Simulation summary

With DFT (r2SCAN), we obtain for Li2V2Se5S [P1, no. 1] a formation energy from the elements of -0.80 eV/atom. Calculations on Mg2HfTiO6 [R3] (+0.75% uniaxial strain along [0001]) with SevenNet-0 (machine-learned potential) yield an E(ε) − E(0) of 0.385 meV atom⁻¹ and a longitudinal stress in uniaxial tension (+) or compression (−) of 1.492 GPa.